formula, symmetry, system, method, remark, result
SrY₂Si₂S₈, "Cc, #9", electron transport, HSE06 + spin-orbit coupling, -, highest power factor normalised by the relaxation time at room temperature 9.0 ×10¹⁰ W/(m K² s); highest power factor normalised by the relaxation time at 600 K 9.3 ×10¹⁰ W/(m K² s); highest power factor normalised by the relaxation time at 900 K 9.1 ×10¹⁰ W/(m K² s)
In₄Se₃ (tetraindium triselenide), "Pnnm, #58", electron transport, HSE06 + spin-orbit coupling, -, highest power factor normalised by the relaxation time at room temperature 4.7 ×10¹⁰ W/(m K² s); highest power factor normalised by the relaxation time at 600 K 17 ×10¹⁰ W/(m K² s); highest power factor normalised by the relaxation time at 900 K 33 ×10¹⁰ W/(m K² s)
Sr₄Nb₂O₉ (strontium niobium oxide), "P6₃/m, #176", electron transport, r2SCAN + spin-orbit coupling, -, highest power factor normalised by the relaxation time at 600 K 7.9 ×10¹⁰ W/(m K² s); highest power factor normalised by the relaxation time at 900 K 7.6 ×10¹⁰ W/(m K² s)
CsS3, P-1, holes, HSE06 + spin-orbit coupling, -, highest power factor normalised by the relaxation time at 900 K 7.6 ×10¹⁰ W/(m K² s)
K₅AuP₂ (potassium gold phosphide), "P6₃/mmc, #194", electron transport, r2SCAN + spin-orbit coupling, "The undoped crystal's own electrons and holes change the coefficient by 10 μV/K or more up to 10¹⁸ per cm³ at 900 K, and the second set's often at heavier doping and lower temperature too. Those values hang on the gap, and on giving electrons and holes the same relaxation time. r2SCAN usually makes a gap too narrow. HSE06 gives these bands a gap of 1.23 eV", "(PF/τ)_max (900 K, abs(S) ≥ 100 μV/K) 14 ×10¹⁰ W/(m K² s)"
Sr₂CaS₃ (strontium calcium sulfide), "P3̄m1, #164", p-type transport, HSE06 + spin-orbit coupling, -, highest power factor normalised by the relaxation time at 600 K 27 ×10¹⁰ W/(m K² s); highest power factor normalised by the relaxation time at 900 K 47 ×10¹⁰ W/(m K² s)
CdIn₄P₄S, "R3m, #160", p-type transport, HSE06 + spin-orbit coupling, -, "(PF/τ)_max (600 K, abs(S) ≥ 100 μV/K) 12 ×10¹⁰ W/(m K² s)"
ScGaO₃ (scandium gallium oxide), "P6₃/mmc, #194", p-type transport, r2SCAN + spin-orbit coupling, -, highest power factor normalised by the relaxation time at room temperature 9.6 ×10¹⁰ W/(m K² s)
LaAgTiO₄ (lanthanum silver titanium oxide), "P4/nmm, #129", p-type transport, HSE06 + spin-orbit coupling, -, highest power factor normalised by the relaxation time at room temperature 23 ×10¹⁰ W/(m K² s); highest power factor normalised by the relaxation time at 600 K 44 ×10¹⁰ W/(m K² s); highest power factor normalised by the relaxation time at 900 K 52 ×10¹⁰ W/(m K² s)
C₃H₃KO₃ (potassium pyruvate), "P2₁/c, #14", electron transport, HSE06 + spin-orbit coupling, -, highest power factor normalised by the relaxation time at room temperature 5.2 ×10¹⁰ W/(m K² s); highest power factor normalised by the relaxation time at 600 K 9.8 ×10¹⁰ W/(m K² s); highest power factor normalised by the relaxation time at 900 K 13 ×10¹⁰ W/(m K² s)
Mg2Pb, Fm-3m, electrons, HSE06 + spin-orbit coupling, -, highest power factor normalised by the relaxation time at room temperature 18 ×10¹⁰ W/(m K² s); highest power factor normalised by the relaxation time at 600 K 67 ×10¹⁰ W/(m K² s); highest power factor normalised by the relaxation time at 900 K 130 ×10¹⁰ W/(m K² s)
TlHgAsS₃, "Cmce, #64", electron transport, HSE06 + spin-orbit coupling, -, "(PF/τ)_max (600 K, abs(S) ≥ 100 μV/K) 32 ×10¹⁰ W/(m K² s)"